Simulation summary

We ran r2SCAN+D3(BJ)-ATM on La4N2Te3 in Pnnm (remark: without LO-TO splitting) and found that its highest Γ-point phonon frequency is 494 cm⁻¹.
When a sheet of Bi2InSb3S9 is calculated with DFT (PBEsol), the average nearest-neighbor distance is 2.661 angstrom, the thickness d from the bottommost to the topmost atom is 6.528 angstrom, the cell parameter a is 3.882 angstrom, the lattice parameter b is 20.27 angstrom and the S-site bond distance averaged over the first neighbor shell is 2.768 angstrom.
When rhombohedral potassium niobium oxide (uniaxially strained by -2.4% along [11-20], zero transverse strain) is calculated with DFT (PBE), the strain energy Es is 5.589 meV atom⁻¹ and the tension-positive uniaxial stress is -5.362 GPa.
When TiO2 in P3221 (+2.4% biaxial strain in the (11-20) plane, other dimensions held) is calculated with hybrid DFT (HSE06), the calculated energy band gap is 4.84 eV. Measurements on unstrained TiO2 (anatase, I41/amd) find a band gap of 3.2 eV (bulk).